At the PBE level, a neutral silicon vacancy in trigonal Ir2ZnSi2 (iridium zinc silicide) (space group #164) (30-atom simulation cell, with respect to the elemental phases) shows a formation energy E_f of 1.90 eV.
At the LDA level, tetragonal ditantalum silicide (space group #140) shows a density of states N(E) averaged over approximately EF ± 0.4 eV of 0.592 states/eV per atom.
At the LDA level, cubic In3GaSb4 (indium gallium antimonide) (space group #215) shows an atomic volume of 32.2 A^3/atom.
According to PBE, the (0 0 1) face of tetragonal Cs2AgF4 (cesium silver fluoride) (space group #139) (22.2 Å thick) has a surface energy per unit area of 0.06 J m⁻².
At the rigid-ion Morse (force field) level, Al2GeSiO7 (space group Cm) shows an atomic volume of 10.3 A^3/atom.
According to WC, a two-dimensional structure of In2TeSe (remark: doubtful) has an E_vac − E_CBM of 4.06 eV.
According to PBEsol, Ca2Cu (space group Pnma) has an atomic volume of 29.3 A^3/atom.
According to r2SCAN, orthorhombic Pb2Rb2Cl3IBr2 (space group #25) has an E_f of -1.56 eV per atom.